Computed values

OH-terminated α-cristobalite SiO₂(101) with 4.9 OH nm⁻² as single silanols, reaction O-SnCl3* + NH3 → O-SnCl2(NH2)* + HCl (co-reactant's ligand exchange; following O-H* + SnCl4 → O-SnCl3* + HCl; the grafted Sn is bonded to one O of the surface), periodic cell with a 1.63 nm² cross section by r2SCAN+rVV10 -> highest occupied level of the slab (before the step, relative to vacuum) -8.24 eV, lowest unoccupied level of the slab (before the step, relative to vacuum) -3.89 eV, change in the cell's outward dipole (at the transition state, from the surface before the step) 0.29 e Å
β-Si₃N₄(0001) surface with 6.0 NH₂/nm² and 6.0 NH/nm², reaction N-H* + Ta(OEt)5 → N-Ta(OEt)4* + EtOH (first ligand exchange), periodic cell with a 1.50 nm² cross section by r2SCAN+rVV10 -> highest occupied level of the slab (before the step, relative to vacuum) -4.24 eV, lowest unoccupied level of the slab (before the step, relative to vacuum) -0.54 eV, change in the cell's outward dipole (at the transition state, from the surface before the step) 0.08 e Å